Relaxed structures from a DFT study of a free-standing 1.06 nm thick (110) film of AuAl2 (Fm-3m); 5 atomic layers

They can include metastable forms, forms that only their symmetry keeps from distorting, and reference structures, such as a clean host or a free molecule. Many lattices were held, and may come from another functional.

A film (10 Al and 5 Au atoms), relaxed in PBEsol:
15
Lattice="4.2457 0 0 0 6.0043 0 0 0 23.5" pbc="T T F"
Al 0 1.493 7.499
Au 2.123 3.002 7.535
Al 0 4.511 7.499
Al 2.123 1.499 9.622
Al 2.123 4.505 9.622
Au 0 0 9.651
Al 0 1.516 11.75
Au 2.123 3.002 11.75
Al 0 4.489 11.75
Au 0 0 13.849
Al 2.123 1.499 13.878
Al 2.123 4.505 13.878
Al 0 1.493 16.001
Au 2.123 3.002 15.965
Al 0 4.511 16.001

A film (10 Al and 5 Au atoms), relaxed in r2SCAN:
15
Lattice="4.2457 0 0 0 6.0043 0 0 0 23.5" pbc="T T F"
Al 0 1.496 7.519
Al 0 4.508 7.519
Au 2.123 3.002 7.561
Al 2.123 1.485 9.63
Al 2.123 4.519 9.63
Au 0 0 9.661
Al 0 1.529 11.75
Au 2.123 3.002 11.75
Al 0 4.475 11.75
Au 0 0 13.839
Al 2.123 1.485 13.87
Al 2.123 4.519 13.87
Au 2.123 3.002 15.939
Al 0 1.496 15.981
Al 0 4.508 15.981
